DFT results

α-cristobalite SiO2(101) with 4.9 single silanols per nm², reaction O-SiH2(OH)* + H2O → O-SiH(OH)2* + H2 (co-reactant's ligand exchange; following O-H* + SiH2(NEt2)2 → O-SiH2(NEt2)* + HNEt2 and then O-SiH2(NEt2)* + H2O → O-SiH2(OH)* + HNEt2; the grafted Si is bonded to one O of the surface), 1.63 nm² cell by transition-state theory on HSE06-D3(BJ)//r²SCAN+rVV10 with a ωB97M-V cluster correction (remark: r2SCAN+rVV10 missed its lab check on barriers; a higher saddle may lie on the way) -> log10 of the barrier-crossing rate in s⁻¹ per vacant site from the gas phase at 100 °C and 1 Torr -11.6, log10 of the barrier-crossing rate in s⁻¹ per vacant site from the gas phase at 200 °C and 1 Torr -9.1, log10 of the barrier-crossing rate in s⁻¹ per vacant site from the gas phase at 300 °C and 1 Torr -7.5, log10 of the barrier-crossing rate in s⁻¹ per vacant site from the gas phase at 400 °C and 1 Torr -6.4, lg(k/s⁻¹) for passage over the barrier from the adsorbed state at 100 °C -10.0, lg(k/s⁻¹) for passage over the barrier from the adsorbed state at 200 °C -5.6
hydroxylated α-Al2O3(0001) surface (15.3 bridging OH nm⁻²), reaction O-Al(OiPr)2* + H2O → O-Al(OH)(OiPr)* + iPrOH (co-reactant's ligand exchange; following O-H* + Al(OiPr)3 → O-Al(OiPr)2* + iPrOH; the grafted Al is bonded to one O and two OH of the surface), 1.37 nm² cell by transition-state theory on ωB97M-V//r²SCAN+rVV10 (remark: r2SCAN+rVV10 missed its lab check on barriers; the products lie above the transition state) -> log10 r (r in s⁻¹ per free site), from the gas phase at 1 Torr and 100 °C 5.0, log10 r (r in s⁻¹ per free site), from the gas phase at 1 Torr and 200 °C 4.3, log10 r (r in s⁻¹ per free site), from the gas phase at 1 Torr and 300 °C 3.8, log10 r (r in s⁻¹ per free site), from the gas phase at 1 Torr and 400 °C 3.5, common logarithm of the rate constant in s⁻¹ for the adsorbed reactant to cross the barrier at 100 °C 7.8, common logarithm of the rate constant in s⁻¹ for the adsorbed reactant to cross the barrier at 200 °C 8.8